Within r2SCAN+rVV10, BaP (Pbca) (at a temperature of 300 K) is found to have a frequency at 50% cumulative lattice thermal conductivity for 100 nm grains of 45 cm-1 and a frequency at 90% cumulative lattice thermal conductivity for 100 nm grains of 85 cm-1.
InGa7As8 (F-43m) was studied in r²SCAN, where its dE_g/dT at room temperature equals -0.33 meV/K, its ΔEg(ZPR) equals -57 meV, its vibrational correction to the energy gap at room temperature including zero-point motion equals -122 meV, its change in band gap from 0 to 300 K equals -65 meV and its average ion-clamped dielectric constant equals 12.00.
Within r2SCAN+U, ZnNi2O4 (I4_1/a) is found to have a wavenumber shift per unit pressure of the highest-lying mode of 5.4 cm-1/GPa, a mode Grüneisen parameter γ of the highest optical phonon of 1.53, a minimum mode Grüneisen parameter for frequencies at or above 50 cm-1 of 0.23 and an incompressibility of 190 GPa.
Sc6WO12 (R-3) (at a temperature of 300 K) was studied in r²SCAN, where its cutoff frequency for 50% of the phonon heat transport equals 66 cm-1 and its cutoff frequency for 90% of the phonon heat transport equals 223 cm-1.
Within r2SCAN and HSE06, NaO2 (Pnnm) is found to have an electronic part of the relative permittivity (εel) of 2.08, a vibrational part of the static dielectric constant of 2.11, a refractive index of 1.44, a Δn of 0.099, a sub-gap reflectivity R of 0.033 and an optical polarizability of 2.49 Å³ per formula unit.
Within r²SCAN, CaZn2Ti2O7 (Imm2) is found to have a vibrational free energy F_vib at T = 50 K of 66 meV atom⁻¹, a vibrational free energy F_vib at T = 100 K of 64 meV atom⁻¹, a vibrational free energy F_vib at T = 200 K of 55 meV atom⁻¹, a vibrational free energy F_vib at T = 298 K of 39 meV atom⁻¹, a vibrational free energy F_vib at T = 600 K of -48 meV atom⁻¹ and a vibrational free energy F_vib at T = 1000 K of -218 meV atom⁻¹.
Within HSE, BaCaFeN2 (C2/m) is found to have an electronic part of the relative permittivity (εel) of 6.37, a refractive index of 2.52, a Δn of 0.328, a sub-gap reflectivity R of 0.187 and an optical polarizability of 15.1 Å³ per formula unit.
Within HSE06 + SOC, electron carriers in BaGeF6 (R-3m) is found to have a S at carrier concentration 1e+18 cm⁻³ and T = 300 K of -421 μV/K, a S at carrier concentration 1e+19 cm⁻³ and T = 300 K of -229 μV/K and a S at carrier concentration 1e+20 cm⁻³ and T = 300 K of -78 μV/K.
MnB2O4 (C2/c) (at a temperature of 300 K) was studied in r2SCAN+U, where its κph ∥ a equals 7.6 W m⁻¹ K⁻¹, its lattice thermal conductivity along the b axis equals 10 W m⁻¹ K⁻¹ and its lattice thermal conductivity κl in the c direction equals 15 W m⁻¹ K⁻¹.
MnPt4 (I4/m) was studied in r²SCAN (remark: without LO-TO splitting), where its maximum zone-center phonon frequency (no LO-TO splitting) equals 198 cm-1.
Within r²SCAN, the Y(3d) photoemission peak of BaY2S4 (Pnma) (reference: yttrium, in space group 194) is found to have a core-level binding energy referenced to the VBM of 156.18 eV, a ΔBE of 0.38 eV, an initial-state contribution to the core-level shift of -1.17 eV and a final-state part of the XPS binding energy shift of 1.54 eV.
Within r2SCAN + SOC, holes in InAlTe2 (I4/mcm) (remark: The undoped crystal's own electrons and holes change the coefficient by 10 μV/K or more up to 10¹⁹ per cm³ at 300 K, up to 10¹⁹ at 600 K and up to 10²⁰ at 900 K, and the second set's often at heavier doping and lower temperature too. Those values hang on the gap, and on giving electrons and holes the same relaxation time. r2SCAN usually makes a gap too narrow. HSE06 gives these bands a gap of 0.18 eV) is found to have a S at carrier concentration 1e+18 cm⁻³ and T = 300 K of 106 μV/K, a S at carrier concentration 1e+19 cm⁻³ and T = 300 K of 212 μV/K, a S at carrier concentration 1e+20 cm⁻³ and T = 300 K of 89 μV/K and a S at carrier concentration 1e+21 cm⁻³ and T = 300 K of 17 μV/K.
Electron carriers in SnN2S2 (C2/m) was studied in HSE06 + SOC, where its S at carrier concentration 1e+18 cm⁻³ and T = 900 K equals -693 μV/K, its S at carrier concentration 1e+19 cm⁻³ and T = 900 K equals -495 μV/K, its S at carrier concentration 1e+20 cm⁻³ and T = 900 K equals -296 μV/K and its S at carrier concentration 1e+21 cm⁻³ and T = 900 K equals -104 μV/K.
Within r²SCAN, Sr2CrO5 (C2/m) is found to have a position of the strongest infrared absorption band of 857 cm-1, an IR intensity of the most intense mode of 867 km/mol, a summed IR intensity ΣI_IR of 4392 km/mol and a highest infrared-active longitudinal optical mode frequency of 993 cm-1.
Sn2SeS3 (Cm) (at 300 K) was studied in r2SCAN+rVV10, where its frequency at 50% cumulative lattice thermal conductivity for 100 nm grains equals 66 cm-1 and its frequency at 90% cumulative lattice thermal conductivity for 100 nm grains equals 125 cm-1.
LiCuO2 (C2/m) was studied in r²SCAN, where its volume equals 9.3 Å³/atom.
Within r²SCAN, Ni3B (Pnma) (at a temperature of 300 K) (remark: metallic, and in good metals electrons carry most of the heat; the lattice part leaves out scattering by electrons, so may be too high) is found to have an electronic thermal conductivity from the Wiedemann–Franz law at room temperature of 43 W m⁻¹ K⁻¹, a lattice heat conductivity of 6.8 W m⁻¹ K⁻¹, a lattice contribution to thermal conductivity in the isotopically pure limit of 7.0 W m⁻¹ K⁻¹, a polycrystalline lattice thermal conductivity (100 nm grain size) of 5.1 W m⁻¹ K⁻¹, a thermal diffusivity of the lattice of 1.8 mm²/s, a volumetric heat capacity at constant volume of 3.79 MJ/(m³ K) and an anharmonic linewidth/frequency (heat-capacity-weighted, %) of 1.6. Measurements on it find a thermal conductivity of 41.8 W/(m K).
K2AlF5·H2O (Cmcm) was studied in r²SCAN (remark: without LO-TO splitting), where its maximum zone-center phonon frequency (no LO-TO splitting) equals 3621 cm-1.
Within r²SCAN, MnInAlS4 (I-4) is found to have a one-dimensional rms displacement of Mn atoms at 0 K of 0.051 Å, a one-dimensional rms displacement of In atoms at 0 K of 0.042 Å, a one-dimensional rms displacement of Al atoms at 0 K of 0.053 Å and a one-dimensional rms displacement of S atoms at 0 K of 0.054 Å.
Within r²SCAN, the Sr(3d) photoemission peak of SrNbO3 (Pnma) (reference: strontium, in space group 225) is found to have a binding energy relative to the Fermi level of 134.89 eV, a ΔBE of 0.69 eV, an initial-state contribution to the core-level shift of -0.25 eV and a final-state part of the XPS binding energy shift of 0.94 eV.
brownmillerite Sr2MnAlO5 was studied in r2SCAN+U, where its one-dimensional rms displacement of Sr atoms at 298 K equals 0.079 Å, its one-dimensional rms displacement of Mn atoms at 298 K equals 0.079 Å, its one-dimensional rms displacement of Al atoms at 298 K equals 0.068 Å and its one-dimensional rms displacement of O atoms at 298 K equals 0.088 Å.
Within r²SCAN, Ca3Ti2O7 (Imm2) (remark: signs depend on the cell's orientation) is found to have an optical-phonon contribution to the Pockels tensor element r33 of -23.1 pm/V, an optical-phonon contribution to the Pockels tensor element r51 of -17.0 pm/V, an optical-phonon contribution to the Pockels tensor element r23 of -14.1 pm/V, an optical-phonon contribution to the Pockels tensor element r13 of -10.3 pm/V and an optical-phonon contribution to the Pockels tensor element r42 of -4.10 pm/V.
Within r²SCAN, Y3Ni2Ge3 (Cmcm) is found to have a ρ(300 K) of 46.0 uOhm cm.
Zr2Se3S3 (Pm) was studied in r2SCAN+rVV10 and r2SCAN, where its 44 component of the elastic stiffness tensor in Voigt notation equals 17.0 GPa, its 55 component of the elastic stiffness tensor in Voigt notation equals 7.1 GPa, its 66 component of the elastic stiffness tensor in Voigt notation equals 30.8 GPa, its 15 component of the elastic stiffness tensor in Voigt notation equals 0.3 GPa, its 25 component of the elastic stiffness tensor in Voigt notation equals 1.3 GPa and its 35 component of the elastic stiffness tensor in Voigt notation equals 2.7 GPa.